When Tl$_2$NdPmSe$_4$ [P2/m] is calculated with r2SCAN+rVV10 (remark: 4f levels left out), the calculated min. direct gap is 1.42 eV, the calculated electronic band gap E$_g$ with SOC included is 1.28 eV and the calculated direct band gap with SOC is 1.38 eV.

When PbBeSi$_2$O$_6$ [C2/c] is calculated with DFT-HSE06, the calculated min. direct gap is 4.88 eV, the calculated electronic band gap E$_g$ with SOC included is 4.61 eV and the calculated direct band gap with SOC is 4.61 eV.

When NaAc(CO$_3$)$_2$ [Pmc2$_1$] is calculated with DFT-HSE06, the calculated min. direct gap is 6.77 eV, the calculated electronic band gap E$_g$ with SOC included is 6.71 eV and the calculated direct band gap with SOC is 6.77 eV.

When Rb2LiCl3 [Cmcm] is calculated with r2SCAN+rVV10, the calculated min. direct gap is 5.84 eV.

We ran DFT-HSE06 on Ca$_2$ZnF$_6$ [P2$_1$/c] and found that its calculated min. direct gap is 8.00 eV and its calculated electronic band gap E$_g$ with SOC included is 7.95 eV.

When TiV2S6 [C2/m] is calculated with DFT-HSE06, the calculated min. direct gap is 0.26 eV.

We ran r2SCAN+rVV10 on RbLiTeS$_3$ [Cmcm] and found that its calculated min. direct gap is 0.40 eV and its calculated electronic band gap E$_g$ with SOC included is 0.09 eV.

We ran DFT-HSE06 on C$_6$H$_{18}$B$_{10}$O$_2$ [P$\bar{1}$] and found that its calculated min. direct gap is 6.68 eV and its calculated electronic band gap E$_g$ with SOC included is 6.68 eV.